transition-state theory on rev-vdW-DF2//r2SCAN+rVV10 run on amorphous HfO2 with 6.7×10¹⁴ OH/cm², reaction [C3H7O]* + Hf(NMe2)4 → NMe2* + [C3H7O]Hf(NMe2)3 (Hf(NMe2)4 = tetrakis(dimethylamido)hafnium) at a full inhibitor layer of isopropanol (bound by iPrOH + OH* → C3H7O* + H2O; 5.0 per nm²), 10 Pa gas pressure, 1.19 nm² cell (remark: not checked against measurements; from a constrained structure, not a true saddle; one patch of a glass that a learned potential made; the top may be a constrained point on the way into the layer; with estimated vibrations) finished: E_a(from adsorbed state, 250 °C) in the Arrhenius rate law = 2.69 eV, log10(k/s⁻¹) from the adsorbed state at 250 °C = -18.4, base-10 logarithm of the reverse rate coefficient in s⁻¹ at 250 °C = -6.1, log10 γ (γ = reaction probability per collision) at 250 °C = -32.5